formula; case; functional; remark; result
Lu-doped tetragonal (P42/nmc) Hf₀.₅Zr₀.₅O₂ with Lu on 12.5% of cation sites and compensating vacancies on 3.12% of O sites; stress-free, one quasi-random Hf14Zr14Lu4O62 cell; HSE06; the same calculation in r2SCAN+rVV10 missed its lab check; "⟨ε^S⟩, static relative permittivity 31.1; smallest principal static relative permittivity, strain-clamped 24.8; median principal value of the static relative permittivity tensor, constant strain 33.2; largest principal static εr at constant strain 35.3"
TiO₂ in its rutile form; (001) film strained 25% of the way to the lattice of RuO2, space group P42/mnm, the ideal rutile cell's axes a ≤ b, single domain at 0 K and fixed strain; LDA; "the same calculation in r2SCAN+rVV10 missed its lab check; functionals disagree over twofold along one direction; undoped rutile TiO2 comes out much too soft"; "mean zero-frequency dielectric permittivity ε(0) 206; out-of-plane static dielectric constant 279; total (electronic + ionic) dielectric constant along a 170; static permittivity in the b direction 170; static relative permittivity along the c axis 279"
polar orthorhombic (Pca21) Hf0.5Zr0.5O2 with Sc on 3.12% of the cation sites and Ta on 3.12% of the cation sites; stress-free, one quasi-random Hf15Zr15ScTaO64 cell; PBEsol; -; "⟨ε^S⟩, static relative permittivity 24.5; static dielectric tensor component ε11 at fixed strain, with 1 along the long axis a 21.5; clamped static relative permittivity along b 27.0; εcc(0) at fixed strain, c being the polar axis 24.9"
(La, Nb) co-doped monoclinic HfO₂ (P21/c) with 12.5% La and 12.5% Nb on the cation sites; stress-free, one quasi-random Hf24La4Nb4O64 cell; LDA; -; "⟨ε^S⟩, static relative permittivity 20.8; smallest principal static relative permittivity, strain-clamped 16.5; median principal value of the static relative permittivity tensor, constant strain 21.7; largest principal static εr at constant strain 24.3"
tetragonal P42/nmc ZrO₂; clamped to the polar phase's (101) plane at +1% biaxial strain, in its own lowest orientation; r2SCAN; the same calculation in r2SCAN+rVV10 missed its lab check; "⟨ε^S⟩, static relative permittivity 56.6; clamped static out-of-plane κ for a fourfold axis about 45° to the film normal 45.8; smallest principal static relative permittivity, strain-clamped 17.7; median principal value of the static relative permittivity tensor, constant strain 74.5; largest principal static εr at constant strain 77.6"
monoclinic (P21/c) HfO2 with Ce on 12.5% of the cation sites; clamped to the polar phase's (001) plane at 0% biaxial strain, in its own lowest orientation, one quasi-random Hf28Ce4O64 cell; PBEsol; not checked against measurements; "⟨ε^S⟩, static relative permittivity 20.1; ε⊥ at constant strain (long axis ∥ film normal, twofold axis in the film plane) 17.3; average ion-clamped dielectric constant ε∞ 5.29; smallest principal static relative permittivity, strain-clamped 16.9; median principal value of the static relative permittivity tensor, constant strain 21.1; largest principal static εr at constant strain 22.1"
rutile TiO2 with 1 Al for Ti and 1 Ta for Ti in 8 formula units; lowest arrangement found, (110) film clamped to the lattice of SnO2, space group Cm, the ideal rutile cell's axes a ≤ b, single domain at 0 K and fixed strain; LDA; "the same calculation in r2SCAN+rVV10 missed its lab check; a very soft mode makes the permittivity uncertain normal to the film; functionals give different space groups; for one orientation of the dopants; the cell is polar, so this may be a frozen ferroelectric's response; undoped rutile TiO2 comes out much too soft"; "mean zero-frequency dielectric permittivity ε(0) 77.2; out-of-plane static dielectric constant 78.2; total (electronic + ionic) dielectric constant along a 79.7; static permittivity in the b direction 79.7; static relative permittivity along the c axis 72.4"
La-doped tetragonal (P42/nmc) ZrO₂ with La on 12.5% of cation sites and compensating vacancies on 3.12% of O sites; clamped to the polar phase's (111) plane at 0% biaxial strain, in its own lowest orientation, one quasi-random Zr28La4O62 cell; PBEsol; "the same calculation in r2SCAN+rVV10 missed its lab check; the tetragonal cell is distorted, and is tetragonal only on average"; "⟨ε^S⟩, static relative permittivity 47.5; clamped static out-of-plane κ for a fourfold axis about 55° to the film normal 37.3; smallest principal static relative permittivity, strain-clamped 27.6; median principal value of the static relative permittivity tensor, constant strain 41.1; largest principal static εr at constant strain 73.7"
monoclinic (P21/c) ZrO2 with Ce on 12.5% of the cation sites, with the dopants clustered on neighbouring sites; stress-free, Zr28Ce4O64 cell; r2SCAN; -; "⟨ε^S⟩, static relative permittivity 22.0; smallest principal static relative permittivity, strain-clamped 18.8; median principal value of the static relative permittivity tensor, constant strain 22.5; largest principal static εr at constant strain 24.8"
perovskite SrTiO₃ with 1 Sr replaced by Ba in a supercell of 4 formula units; (110) film at 0% biaxial strain, space group Pm, pseudocubic axes a ≤ b, single domain at 0 K and fixed strain; PBEsol; "the same calculation in r2SCAN+rVV10 missed its lab check; functionals disagree over twofold along one direction; for one orientation of the dopants; the cell is polar, so this may be a frozen ferroelectric's response; omits the quantum motion that keeps real SrTiO3 non-polar"; "mean zero-frequency dielectric permittivity ε(0) 177; out-of-plane static dielectric constant 127; total (electronic + ionic) dielectric constant along a 167; static permittivity in the b direction 167; static relative permittivity along the c axis 195"
HfO₂ in the tetragonal P42/nmc structure with V replacing 3.12% of the cations and N replacing 1.56% of the anions; stress-free, one quasi-random Hf31VO63N cell; HSE06; "the same calculation in r2SCAN+rVV10 missed its lab check; the tetragonal cell is distorted, and is tetragonal only on average"; "⟨ε^S⟩, static relative permittivity 27.2; smallest principal static relative permittivity, strain-clamped 17.9; median principal value of the static relative permittivity tensor, constant strain 29.8; largest principal static εr at constant strain 34.0"
N-doped m-Hf₀.₅Zr₀.₅O₂ (P21/c), 3.12% of anion sites substituted, with 1.56% compensating O vacancies; stress-free, one quasi-random Hf16Zr16O61N2 cell; r2SCAN; -; "⟨ε^S⟩, static relative permittivity 18.9; smallest principal static relative permittivity, strain-clamped 16.0; median principal value of the static relative permittivity tensor, constant strain 19.7; largest principal static εr at constant strain 20.8"